formula, method, remark, Allen-Feldman thermal conductivity at 100 K [W/(m·K)], Allen-Feldman thermal conductivity at 150 K [W/(m·K)], Allen-Feldman thermal conductivity at 200 K [W/(m·K)], Allen-Feldman thermal conductivity at 250 K [W/(m·K)], Allen-Feldman thermal conductivity at 400 K [W/(m·K)], Allen-Feldman thermal conductivity at 500 K [W/(m·K)]
"amorphous Si:H (48 at.% H, 2.115 g/cc)", r2SCAN+rVV10, a learned potential made the glass; this method failed its lab check; its conductivities tend to be low, 0.348, 0.440, 0.504, 0.550, 0.625, 0.648
amorphous SiAlSrOx (Si:Al:Sr = 42:34:24), r2SCAN+rVV10, a learned potential made the glass; this method failed its lab check; its conductivities tend to be low, 0.390, 0.531, 0.629, 0.699, 0.823, 0.866